First-principles data

Formula	Symmetry	Functional	Result
KPuO$_{2}$(NO$_{3}$)$_{3}$	C2/c, monoclinic	DFT (r2SCAN)	DOS effective mass m$_{d}$* of the conduction band 23 m₀; CB effective density of states at 300 K 2.8e+21 cm^-3; energy separation to the next conduction band of the same spin 0.00 eV; ΔE from CBM to opposite-spin CBM 0.41 eV; hole DOS effective mass 21 m₀; effective density of states in the valence band at 300 K 2.3e+21 cm^-3
FrK$_{2}$At$_{3}$	P$\bar{3}$m1, trigonal	r2SCAN+rVV10	DOS effective mass m$_{d}$* of the conduction band 0.28 m₀; CB effective density of states at 300 K 3.6e+18 cm^-3; energy difference between the first and second conduction bands 1.36 eV; hole effective mass m$_{h}$* 2.4 m₀; hole DOS effective mass 2.6 m₀; effective density of states in the valence band at 300 K 1e+20 cm^-3
AgMgAlCl6	P-31c	DFT (r2SCAN)	DOS effective mass m$_{d}$* of the conduction band 0.38 m₀; CB effective density of states at 300 K 6e+18 cm^-3; energy difference between the first and second conduction bands 1.16 eV; hole effective mass m$_{h}$* 1.4 m₀; hole DOS effective mass 7.9 m₀; effective density of states in the valence band at 300 K 5.5e+20 cm^-3
TlMnAsI$_{6}$	P312, trigonal	r2SCAN+U+rVV10	DOS effective mass m$_{d}$* of the conduction band 3.0 m₀; CB effective density of states at 300 K 1.3e+20 cm^-3; energy separation to the next conduction band of the same spin 0.00 eV; hole effective mass m$_{h}$* 1.1 m₀; hole DOS effective mass 2.1 m₀; effective density of states in the valence band at 300 K 7.6e+19 cm^-3
Ca$_{3}$CdCl$_{8}$	R$\bar{3}$m, rhombohedral	r2SCAN+rVV10	DOS effective mass m$_{d}$* of the conduction band 0.53 m₀; CB effective density of states at 300 K 9.6e+18 cm^-3; energy difference between the first and second conduction bands 1.53 eV; hole effective mass m$_{h}$* 2.7 m₀; hole DOS effective mass 5.3 m₀; effective density of states in the valence band at 300 K 3.1e+20 cm^-3
RbVO$_{3}$	Pbcm, orthorhombic	DFT (r2SCAN)	DOS effective mass m$_{d}$* of the conduction band 7.0 m₀; CB effective density of states at 300 K 4.7e+20 cm^-3; energy difference between the first and second conduction bands 0.00 eV; hole effective mass m$_{h}$* 6.0 m₀; hole DOS effective mass 11 m₀; effective density of states in the valence band at 300 K 9.1e+20 cm^-3
PaCl5	C2/c	r2SCAN+rVV10	DOS effective mass m$_{d}$* of the conduction band 20 m₀; CB effective density of states at 300 K 2.3e+21 cm^-3; energy difference between the first and second conduction bands 0.00 eV; hole effective mass m$_{h}$* 4.6 m₀; hole DOS effective mass 9.5 m₀; effective density of states in the valence band at 300 K 7.4e+20 cm^-3
RbYMgTe$_{3}$	Cmcm, orthorhombic	r2SCAN+rVV10	DOS effective mass m$_{d}$* of the conduction band 0.70 m₀; CB effective density of states at 300 K 1.5e+19 cm^-3; energy difference between the first and second conduction bands 0.19 eV; hole effective mass m$_{h}$* 0.61 m₀; hole DOS effective mass 0.92 m₀; effective density of states in the valence band at 300 K 2.2e+19 cm^-3
KNaYCl$_{5}$	C2/c, monoclinic	r2SCAN+rVV10	DOS effective mass m$_{d}$* of the conduction band 4.3 m₀; CB effective density of states at 300 K 2.2e+20 cm^-3; energy difference between the first and second conduction bands 0.03 eV; hole effective mass m$_{h}$* 3.1 m₀; hole DOS effective mass 3.9 m₀; effective density of states in the valence band at 300 K 1.9e+20 cm^-3
Rb2U3HfO12	R-3m	DFT (r2SCAN)	DOS effective mass m$_{d}$* of the conduction band 14 m₀; CB effective density of states at 300 K 1.3e+21 cm^-3; energy difference between the first and second conduction bands 0.01 eV; hole effective mass m$_{h}$* 2.3 m₀; hole DOS effective mass 5.5 m₀; effective density of states in the valence band at 300 K 3.2e+20 cm^-3
RbBa$_{4}$Sb$_{3}$O	I4/mcm, tetragonal	r2SCAN+rVV10	DOS effective mass m$_{d}$* of the conduction band 6.3 m₀; CB effective density of states at 300 K 3.9e+20 cm^-3; energy difference between the first and second conduction bands 0.00 eV; hole effective mass m$_{h}$* 1.1 m₀; hole DOS effective mass 1.7 m₀; effective density of states in the valence band at 300 K 5.7e+19 cm^-3
Lu$_{4}$Hf$_{3}$O$_{12}$	P$\bar{1}$, triclinic	DFT (r2SCAN)	DOS effective mass m$_{d}$* of the conduction band 2.0 m₀; CB effective density of states at 300 K 7.1e+19 cm^-3; energy difference between the first and second conduction bands 0.31 eV; hole effective mass m$_{h}$* 6.2 m₀; hole DOS effective mass 13 m₀; effective density of states in the valence band at 300 K 1.2e+21 cm^-3
LiAuGa$_{2}$Te$_{4}$	I$\bar{4}$, tetragonal	r2SCAN+rVV10	DOS effective mass m$_{d}$* of the conduction band 0.12 m₀; CB effective density of states at 300 K 1e+18 cm^-3; energy difference between the first and second conduction bands 1.06 eV; hole effective mass m$_{h}$* 0.56 m₀; hole DOS effective mass 0.89 m₀; effective density of states in the valence band at 300 K 2.1e+19 cm^-3
BaSn$_{2}$O$_{3}$	Cmcm, orthorhombic	DFT (r2SCAN)	DOS effective mass m$_{d}$* of the conduction band 0.36 m₀; CB effective density of states at 300 K 5.4e+18 cm^-3; energy difference between the first and second conduction bands 0.58 eV; hole effective mass m$_{h}$* 0.40 m₀; hole DOS effective mass 0.67 m₀; effective density of states in the valence band at 300 K 1.4e+19 cm^-3
BaSeO$_{3}$	P2$_{1}$/c, monoclinic	DFT (r2SCAN)	DOS effective mass m$_{d}$* of the conduction band 1.4 m₀; CB effective density of states at 300 K 4.1e+19 cm^-3; energy difference between the first and second conduction bands 0.35 eV; hole effective mass m$_{h}$* 5.6 m₀; hole DOS effective mass 11 m₀; effective density of states in the valence band at 300 K 9.4e+20 cm^-3
MgCO$_{3}$	Pnma, orthorhombic	DFT (r2SCAN)	DOS effective mass m$_{d}$* of the conduction band 3.3 m₀; CB effective density of states at 300 K 1.5e+20 cm^-3; energy difference between the first and second conduction bands 0.00 eV; hole effective mass m$_{h}$* 5.2 m₀; hole DOS effective mass 9.6 m₀; effective density of states in the valence band at 300 K 7.5e+20 cm^-3
NH$_{4}$CH$_{2}$NS$_{2}$	Cc, monoclinic	r2SCAN+rVV10	DOS effective mass m$_{d}$* of the conduction band 1.9 m₀; CB effective density of states at 300 K 6.8e+19 cm^-3; energy difference between the first and second conduction bands 0.02 eV; hole effective mass m$_{h}$* 4.5 m₀; hole DOS effective mass 8.2 m₀; effective density of states in the valence band at 300 K 5.9e+20 cm^-3
CaP7	P21/c	DFT (r2SCAN)	DOS effective mass m$_{d}$* of the conduction band 1.1 m₀; CB effective density of states at 300 K 2.9e+19 cm^-3; energy difference between the first and second conduction bands 0.13 eV; hole effective mass m$_{h}$* 1.2 m₀; hole DOS effective mass 1.9 m₀; effective density of states in the valence band at 300 K 6.8e+19 cm^-3
Rb2Ce2HfS6	C2/m	r2SCAN+rVV10	DOS effective mass m$_{d}$* of the conduction band 0.82 m₀; CB effective density of states at 300 K 1.9e+19 cm^-3; energy separation to the next conduction band of the same spin 0.19 eV; ΔE from CBM to opposite-spin CBM 0.13 eV; hole effective mass m$_{h}$* 44 m₀; hole DOS effective mass 13 m₀
La$_{4}$Cu$_{3}$MoO$_{12}$	P2$_{1}$/m, monoclinic	DFT (r2SCAN)	DOS effective mass m$_{d}$* of the conduction band 4.9 m₀; CB effective density of states at 300 K 2.8e+20 cm^-3; energy separation to the next conduction band of the same spin 0.16 eV; hole effective mass m$_{h}$* 11 m₀; hole DOS effective mass 6.8 m₀; effective density of states in the valence band at 300 K 4.4e+20 cm^-3
InTaF$_{6}$	P1, triclinic	DFT (r2SCAN)	DOS effective mass m$_{d}$* of the conduction band 11 m₀; CB effective density of states at 300 K 8.9e+20 cm^-3; energy difference between the first and second conduction bands 0.00 eV; hole effective mass m$_{h}$* 1.8 m₀; hole DOS effective mass 1.7 m₀; effective density of states in the valence band at 300 K 5.4e+19 cm^-3
Ba$_{2}$ZnSbAs	P2$_{1}$/m, monoclinic	r2SCAN+rVV10	DOS effective mass m$_{d}$* of the conduction band 0.89 m₀; CB effective density of states at 300 K 2.1e+19 cm^-3; energy difference between the first and second conduction bands 0.00 eV; hole effective mass m$_{h}$* 0.25 m₀; hole DOS effective mass 0.42 m₀; effective density of states in the valence band at 300 K 6.8e+18 cm^-3
SrIn2NpBr8	P2/m	r2SCAN+rVV10	DOS effective mass m$_{d}$* of the conduction band 13 m₀; CB effective density of states at 300 K 1.2e+21 cm^-3; energy separation to the next conduction band of the same spin 0.00 eV; hole effective mass m$_{h}$* 3.9 m₀; hole DOS effective mass 4.3 m₀; effective density of states in the valence band at 300 K 2.3e+20 cm^-3
Sr$_{2}$SeS	P4/nmm, tetragonal	r2SCAN+rVV10	DOS effective mass m$_{d}$* of the conduction band 0.90 m₀; CB effective density of states at 300 K 2.2e+19 cm^-3; energy difference between the first and second conduction bands 0.00 eV; hole effective mass m$_{h}$* 0.81 m₀; hole DOS effective mass 1.5 m₀; effective density of states in the valence band at 300 K 4.8e+19 cm^-3